Task: estimate the revPBE+D3(BJ) result for La2Al2I (space group P63/mmc).
Answer: DOS within ~0.4 eV of EF 0.498 states/eV per atom

Q: What does r²SCAN+D4 give for tetragonal AgCuIn₄ (space group I422, No. 97)?
A: The DOS within ~0.4 eV of EF is 0.356 states/eV per atom.